Calculated properties

ωB97X-D3(BJ) run on the transition state of the gas-phase protolysis TaH3Cp2 + CH3SH → TaH3(CH3S)Cp + CpH, singlet path finished: H-C distance (forming bond) = 1.33 Å, H-C Mayer bond order (forming bond) = 0.49
transition-state theory on r2SCAN+rVV10 run on porous OSG (SiCOH) with CH3/Si = 2/3 (Si₂₇C₁₈O₄₅H₅₄ cell), reaction Si-CH3 + CH3OH → Si-OCH3 + CH4 of one molecule with one Si-CH3 bond, attack on Si bonded to 3 O and 1 C, cleaving one 1.84 Å bond to C that carries 3 H and 1 Si, at 110°, 111° and 111° to that bond, site chosen for low TS energy (remark: not checked against measurements; the glass is a bond-switching model; no tunnelling or back reaction) finished: log10 of the prefactor in s⁻¹ (including the zero-point term, 25 °C) = 13.7, log10 of the rate constant in s⁻¹ (once the molecule is beside the bond, 400 °C) = -2.5, log10 of the rate per bond in s⁻¹ (in equilibrium with the gas at 1 bar, 400 °C) = -6.1, log10 of the prefactor in s⁻¹ (including the zero-point term, 400 °C) = 12.6, log10 of the rate constant in s⁻¹ (once the molecule is beside the bond, 900 °C) = 3.6, log10 of the rate per bond in s⁻¹ (in equilibrium with the gas at 1 bar, 900 °C) = -1.2
rev-vdW-DF2//r2SCAN+rVV10 run on (101) surface of α-cristobalite SiO₂ with 4.9 Q³ silanols per nm², reaction O-H* + O-AlMe2* → (O)2AlMe* + CH4 (later ligand exchange; following O-H* + AlMe3 → O-AlMe2* + CH4; the grafted Al is bonded to one O and one OH of the surface), 1.63 nm² surface cell (remark: r2SCAN+rVV10 missed its lab check on barriers) finished: activation barrier = 0.56 eV, reverse barrier (from the adsorbed products) = 1.44 eV
PBE0-D3(BJ)/SMD//B3LYP-D4 with no outer waters and a literature proton hydration energy run on aqueous [NiCl₄(H₂O)₂]⁻/[NiCl₄(H₂O)₂]²⁻ couple (remark: the same calculation in ωB97M-V/SMD missed its lab check; the method's mean absolute error on like measurements is 0.38 V; a species may have a lower form) finished: standard reduction potential vs SHE = 1.58 V